Calculated properties

According to r2SCAN+rVV10, NpH<sub>2</sub>Br (space group R-3m, #166) has a mean atoms-in-molecules (AIM) basin volume for Np of 19.6 Å^3, a mean atoms-in-molecules (AIM) basin volume for H of 7.4 Å^3 and a mean atoms-in-molecules (AIM) basin volume for Br of 33.1 Å^3.
According to DFT-r2SCAN, ScIr2Al (space group P4/mmm) has a N(E<sub>F</sub>) with SOC of 0.18 per eV per atom and a cohesive energy including spin-orbit coupling of 6.14 eV atom⁻¹.
According to DFT-r2SCAN, Dy2ReC2 (space group Pnma) has a density of states at the Fermi energy of 0.37 per eV per atom.
At the DFT-r2SCAN level, Sc2CuZn3 (space group Pmm2) shows a color coordinate L* of 77, an a* value of 8, a CIE 1976 b* coordinate of 9 and a C* value in CIELAB color space of 12.
According to r2SCAN+rVV10, SmPm<sub>2</sub>K<sub>3</sub>Te<sub>6</sub> (space group C2/m, #12) has an energy separation between the two highest valence bands of 0.00 eV.
According to r2SCAN with spin–orbit coupling, BiB2O4F (space group P32) has a valence-band spin-splitting energy of 12 meV, a spin splitting of the conduction band of 170 meV and a spin-splitting coefficient α for conduction electrons of 0.60 eV Å.
According to DFT-r2SCAN, RuCo<sub>3</sub>La<sub>2</sub>P<sub>4</sub> (space group P-4m2, #115) has an interband contribution to ε<sub>2</sub> at 0.5 eV of 31, an interband contribution to ε<sub>2</sub> at 0.75 eV of 30, an interband contribution to ε<sub>2</sub> at 1 eV of 21, an interband contribution to ε<sub>2</sub> at 1.25 eV of 22, an interband contribution to ε<sub>2</sub> at 1.5 eV of 21 and an interband contribution to ε<sub>2</sub> at 2 eV of 19.
At the DFT-r2SCAN level, Al<sub>4</sub>Fe<sub>5</sub> (space group I4/mmm, #139) shows a mean atoms-in-molecules (AIM) basin volume for Fe of 15.0 Å^3 and a mean atoms-in-molecules (AIM) basin volume for Al of 10.3 Å^3.
At the DFT-r2SCAN level, BaCaIn2Sn2 (space group P-3m1) shows an interband contribution to ε<sub>2</sub> at 3 eV of 15 and an interband contribution to ε<sub>2</sub> at 5 eV of 6.2.
According to DFT-r2SCAN, Co2NiCuN (space group P4/mmm) has a magnetization of 0.84 T and a spin polarization ratio at the Fermi level of -63 %.
According to DFT-r2SCAN, RhNi<sub>4</sub>W (space group C2/m, #12) has a bulk resistivity times mean free path along the axis where the product is largest of 12.3 ×10⁻¹⁶ Ω m² and a spin polarization P of the electric current of 6 %.
At the DFT-r2SCAN level, AlPd<sub>4</sub>Ca<sub>2</sub>Si<sub>3</sub> (space group P-4m2, #115) shows an interband contribution to ε<sub>2</sub> at 3 eV of 5.1 and an interband contribution to ε<sub>2</sub> at 5 eV of 5.7.